First-principles data

At the DFT-LDA level, a two-dimensional (2D) nanosheet of Cl4 Ge1 Mn1 (C2/m) (2 layers) shows a cleavage energy of 0.2 J/m2.
According to DFT-LDA, a two-dimensional (2D) nanosheet of S1 Se1 Sn1 Zn1 (R3m) (1 layer) has a cleavage energy of 0.4 J/m2.
At the r2SCAN+rVV10 level, a two-dimensional (2D) nanosheet of S9 Se1 Sn4 Ti1 (Cm) (2 layers) shows a cleavage energy of 0.3 J/m2.
According to rVV10, a two-dimensional (2D) nanosheet of As2 Cu1 Se1 (P3m1) (2 layers) has a cleavage energy of 0.9 J/m2.
According to rev-vdW-DF2, a sheet of BeTlSbCl6 (P3) (1 layer) has a cleavage energy of 0.4 J/m2.
According to r2SCAN+D3(BJ), a two-dimensional (2D) nanosheet of H1 Se2 V1 (R3m) (3 layers) has a cleavage energy of 0.5 J/m2.
At the r2SCAN+D3(BJ)-ATM level, a two-dimensional (2D) nanosheet of Ca2 Cd1 I6 (C2/m) (1 layer) shows a cleavage energy of 0.1 J/m2.
According to rVV10, a two-dimensional (2D) nanosheet of As1 Nb1 O4 (P-1) (2 layers) has a cleavage energy of 0.4 J/m2.
At the rVV10 level, a two-dimensional (2D) nanosheet of Cl6 Na2 Zr1 (R-3) (1 layer) shows a cleavage energy of 0.2 J/m2.
According to rev-vdW-DF2, a sheet of WTe2 (Pmn21) (2 layers) has a cleavage energy of 0.4 J/m2.
At the rVV10 level, a two-dimensional (2D) nanosheet of Hf2 Se6 Ti1 (P-31m) (1 layer) shows a cleavage energy of 0.4 J/m2.
At the SCAN+rVV10 level, a two-dimensional (2D) nanosheet of Sb2 Te3 (P-3m1) (2 layers) shows a cleavage energy of 0.3 J/m2.